First-principles data

Compound  Symmetry  Functional  DOS within ~0.4 eV of E_F [states/eV per atom]  Spin polarization near the Fermi level [%]  Maximum spin magnetic moment on a single atom [Bohr magnetons]
cesium uranium copper sulfide (CsUCuS3)  Cmcm, No. 63  DFT-PBEsol  0.966  96.79  1.766